| compound | symmetry | theory | remark | formation energy from the elements [eV/atom] |
|---|---|---|---|---|
| tetragonal ZnMgSr2 | P4/mmm | PET-OMat-S (machine-learned potential) | - | -0.12 |
| trigonal Ga5InSb3As3 | P3m1 | rVV10 | doubtful: it includes the strain energy of another functional's geometry | -0.15 |